{"compound": "exposed (001) plane of HfO₂ in the polar orthorhombic Pca21 structure", "system": "polar axis c, with water at a chemical potential of -1.0 eV from a free molecule's energy at 0 K, lowest termination found, mean of both sides, with H⁺ taken off on the polarization's positive face and H⁺ added on its negative one", "method": "r2SCAN+rVV10", "remark": "not checked against measurements", "water coverage [H2O per nm²]": 7.6}
{"compound": "(101) surface of non-polar orthorhombic (Pbcn) ZrO2", "system": "with water at a chemical potential of -1.5 eV from a free molecule's energy at 0 K, lowest termination found", "method": "r2SCAN+rVV10", "remark": "not checked against measurements; the Pbcn crystal isn't quite a minimum", "water coverage [H2O per nm²]": 4.9}